First-principles data

Al replacing In near the interface of an amorphous Al$_2$O$_3$ layer on amorphous In$_3$GaZn$_2$O$_8$, at a depth of 2.3 Å in amorphous In$_3$GaZn$_2$O$_8$ from interface 1; HISS (remark: one site in one model; a metastable level in HSE06; the same calculation in HSE06 missed its lab check); transition level above valence band of amorphous In3GaZn2O8 (+2/+1): 1.73 eV; transition level above valence band of amorphous In3GaZn2O8 (+1/0): 1.32 eV